Calculated properties

| crystal | symmetry | system | method | remark | result |
|---|---|---|---|---|---|
| HfZrO4 | Pc | interstitial H next to interstitial H, polar orthorhombic phase, Hf and Zr in alternate (001) planes, charge -1, spin 1/2, about C1 symmetry, nucleus: H with 1 H at 0.82 Å, 2 Zr at 2.10 to 2.53 Å and 1 Hf at 2.31 Å, part of the defect, 2.1 Å from the atom with the most spin | DD-PBE0 on HSE06 geometries | this charge is never the stable one | isotropic ¹H hyperfine coupling a 155 MHz; axial ¹H hyperfine coupling b (A∥ = a + 2b) 9.71 MHz; net spin on the atom (in its Voronoi cell) 0.163 electrons |
| tetragonal (P42/nmc) HfO2 with V on 12.5% of the cation sites and compensating vacancies on 3.12% of the cation sites | - | stress-free, one quasi-random Hf27V4O64 cell | r²SCAN+rVV10 | this method missed its lab check; the tetragonal cell is distorted, and is tetragonal only on average | mean static permittivity (at fixed strain) 28.1; lowest principal static permittivity (at fixed strain) 19.8; middle principal static permittivity (at fixed strain) 28.5; highest principal static permittivity (at fixed strain) 35.9 |
| Si₃Ge (P-4m2) containing 1.5×10²¹ Bi atoms/cm³ in place of 12.5% of the Ge atoms | - | chemically ordered alloy, periodic neutral impurities, r2SCAN lattice of the undoped host, spin-orbit coupling neglected | TASK on r²SCAN geometries | the same calculation in HSE06 missed its lab check | optical effective mass along c (undoped host with as many electrons in rigid bands) 0.487 m_e; optical effective mass perpendicular to c (undoped host with as many electrons in rigid bands) 0.438 m_e |
| alpha-quartz SiO₂ | - | Zr_Si–V_O pair, in the q = 0 charge state | r2SCAN | such values missed their lab check; the frozen core may make Si's shifts 10 to 20% too large | initial-state Si 2p binding-energy shift from the perfect crystal (one atom 2.1 Å from the defect's centre) -0.97 eV; initial-state Si 2p binding-energy shift from the perfect crystal (one atom 3.4 Å from the defect's centre) -0.17 eV; initial-state Si 2p binding-energy shift from the perfect crystal (mean over 2 atoms 3.8 Å from the defect's centre) -0.16 eV |
| Si substituting for Al at the coincidence interface of NiAl(110) with Si-terminated 3C-SiC(111) | - | substituting at the most open Al lattice site, areal density one solute per 1.16 nm², 10:14 cell matching, rotation angle 10.9°, SiC in-plane strains of 1.4% and -0.6% | r2SCAN | not checked against measurements; an idealized interface, with no sites tried inside the SiC | segregation energy from a substitutional site in bulk NiAl (negative if bound) -0.49 eV |
| perovskite BaTiO3 with 1 Ge for Ti in 8 formula units | - | stress-free, space group R3m, pseudocubic axes a ≤ b ≤ c | PBEsol on r²SCAN+rVV10 geometries | not checked against measurements | mean Born effective charge of Ba along a 2.79 e; mean Born effective charge of Ba along b 2.79 e; mean Born effective charge of Ba along c 2.79 e; mean Born effective charge of Ti along a 6.31 e; mean Born effective charge of Ti along b 6.31 e; mean Born effective charge of Ti along c 6.31 e |
| amorphous InGaZnO₄ generated with a cooling rate of 3 K/ps | - | O atom (bonded to 3 In; 3.10 Å from the defect) at an O vacancy holding one H (charge -1; as H on metal; the missing O was bonded to 1 In and 2 Ga; nearest metals Ga at 1.6 Å, In at 1.6 Å, Ga at 2.2 Å, In at 3.1 Å and Ga at 3.6 Å) | LAK on r²SCAN geometries | such values missed their lab check; a learned potential made the glass; metals trap two of the electrons, and in HSE06 such forms are almost never as stable as charge +1 | quadrupole coupling C_Q of ¹⁷O 4.36 MHz |
| regular Si-Ge bond near the interface of SiO2 on Ge(001) | - | 0.2 Å into the amorphous SiO2 from interface 2, total charge 0, reaction: Si-Ge + H2 → Si-H + H-Ge | HSE06 | one path at one site in one model; not checked against measurements | reverse barrier 1.30 eV |
| Al(C2H5)(EtCp) adsorbed on Al/Ir-terminated IrAl(110) | - | - | optB88-vdW//rev-vdW-DF2 | the same calculation in rev-vdW-DF2 missed its lab check | formation energy (against Al(s), CH4(g) and H2(g)) 5.17 eV |
| substitution of NH₂OH for H₂O in aqueous [Ru(H₂O)₆]²⁺ to form [Ru(NH₂OH)(H₂O)₅]²⁺ | - | ligand, in any protonation state: hydroxylamine | ωB97M-V/SMD//B3LYP-D4 with no outer waters | this method missed its lab check; the method's mean absolute error on like measurements is 8.1 log units | log10 of the binding constant at 25 °C 9.1; standard Gibbs energy of reaction at 25 °C -52.2 kJ/mol |
| amorphous In-Ga-Zn oxide (In:Ga:Zn = 2:1:1) | - | metal with a share of the trapped electrons at an O vacancy holding one H (charge -1; with two electrons trapped on metals) | HSE06 ΔSCF on r²SCAN geometries | not checked against measurements; a learned potential made the glass; without the cell's charged background, about 0.2 eV higher per unit of positive charge; most sites may ionize in a larger cell; some sites aren't minima in HSE06; some sites include a lasting rearrangement of the glass; most sites are probably less stable than at charge +1 | core-level In 3d binding-energy shift (relative to its element's mean in the defect-free film, mean over 17 sites where that is In) -0.53 eV; core-level In 3d binding-energy shift (relative to its element's mean in the defect-free film, lowest of 17 sites where that is In) -0.94 eV; core-level In 3d binding-energy shift (relative to its element's mean in the defect-free film, highest of 17 sites where that is In) -0.17 eV; core-level In 3d binding-energy shift (relative to its element's mean in the defect-free film, mean over the 4 sites where it's bonded to 3 O) -0.60 eV; core-level In 3d binding-energy shift (relative to its element's mean in the defect-free film, mean over the 10 sites where it's bonded to 4 O) -0.45 eV |
| hydrogenated amorphous silicon carbonitride (SiCN:H) with 21% H (modelled as Si46N32C26H28) | - | one He atom, at one cell's bottleneck, in a ring of 10 Si, 6 C and 4 N atoms, centred 1.73 Å from the nearest atom of the undisturbed glass, closest contact He to H 1.93 Å | r²SCAN+rVV10 | not checked against measurements; the glass is a bond-switching model | barrier to permeation (highest point of the easiest path through the glass, relative to the free gas) 0.20 eV; barrier to diffusion (highest point of the easiest path through the glass, relative to the lowest site) 0.22 eV; zero-point correction to the barrier to permeation 0.04 eV |
| short-circuited W(110)/Hf₀.₅Zr₀.₅O₂(001)/W(110) capacitor with a polar Pca2_1 film | - | 8 cation planes thick, ordered alloy, bcc W strained to fit the film, abrupt single-domain model, polarization counted from cubic fluorite, with 1/2 O added for each outermost cation at its top interface, polarized toward the top interface, at the interface that the polarization points away from | r²SCAN+rVV10 | not checked against measurements | distance from the film's outermost cations to the electrode's first plane 2.78 Å; buckling of the electrode's first plane 0.24 Å; Bader charge of the nearer half of the electrode 3.19 e/nm²; mean Bader charge of the film's outermost O -1.26 e; greatest height of the film's O beyond its outermost cations 1.48 Å |
| otherwise hydrogen-covered 4H-SiC(112̄0) | - | reaction SiCl2(g) → SiCl2* (addition to dangling bonds; the Si atom bridges the two sites) at two bonded surface atoms (bare Si and bare C), lateral cell area of 1.07 nm² | HSE06-D3(BJ)//r²SCAN+rVV10 | not checked against measurements | reaction energy (from the separated reactants to the product) -2.42 eV |
| the gas-phase dissociative ionization e⁻ + Zr(MeCp)2Me(OMe) → Zr(MeCp)2(OMe)⁺ + CH3 + 2 e⁻ | - | - | ωB97M-V//ωB97X-D3(BJ) | not checked against measurements | thermochemical threshold energy at 0 K 7.96 eV |
| decomposition of surface-bound SiH₄ to surface-bound SiH₃ and H on Mo(110) with 4.5 coadsorbed N(CH₃)₂ per nm² | - | lateral cell area: 1.12 nm² | optB88-vdW//rev-vdW-DF2 | not checked against measurements; the layer rearranges into a higher form than its reference, and a lower one may exist; an adsorbed state may be short-lived; it may split as it lands | reaction energy (each species adsorbed separately) -1.20 eV |